Task: estimate the PBEsol result for IrNb in P4/mmm, No. 123 (biaxially strained by -1.6% in the (110) plane).
Answer: electronic DOS in a window of about ±0.2 eV centered on the Fermi energy 0.771 states/eV per atom, avg. Fermi velocity v_F 6.316 10⁵ m/s, strain-induced change in total energy 8.422 meV/atom and mean in-plane normal stress in the tension-positive convention -5.430 GPa

Task: estimate the HSE06 result for SrCo2Al3 in P6/mmm (remark: doubtful).
Answer: electronic DOS in a window of about ±0.2 eV centered on the Fermi energy 0.415 states/eV per atom